Calculated properties

Formula	Space group	Functional	Remark	Average distance from the Hf site to its 6 nearest neighbors [angstrom]
HfW5N6	C2/m	DFT-PBEsol	-	2.215
HfMoN2	P-3m1	DFT-PBE	doubtful	2.272
Hf2GeSiO8	C2/m	DFT-r2SCAN	-	2.054
CdHfSi2O7	C2	DFT-PBEsol	-	2.069
HfSSe	Cm	rVV10	-	2.637
ZrHf3N4	C2/m	DFT-PBEsol	-	2.247
HfSiO4	P21/c	DFT-PBEsol	-	2.061
W2Hf2SeSTe6	Pm	rev-vdW-DF2	-	2.810
Hf2Ta3C5	C2/m	DFT-r2SCAN	-	2.274
KBaHfNbO6	F-43m	DFT-PBEsol	doubtful	2.077
HfGeO4	P21/c	DFT-PBE	-	2.083
HfWO5	Cc	DFT-PBE	-	2.123
HfNb2N3	C2/m	DFT-r2SCAN	-	2.200
Hf4SSe5Te2	Pm	PBE+D3(BJ)	-	2.720
TiHfS2Se2	P2/m	PBE+D3(BJ)	-	2.599
HfSnS4	C2/m	PBE+D3(BJ)	-	2.553
HfGe2SiO8	Pmmm	DFT-PBE	doubtful	2.038
Hf4Cr3N7	C2/m	DFT-PBEsol	-	2.192
HfSi2O6	C2/c	DFT-PBE	-	2.103
ordered Hf0.5Ti0.5N	P-6m2	DFT-r2SCAN	doubtful	2.221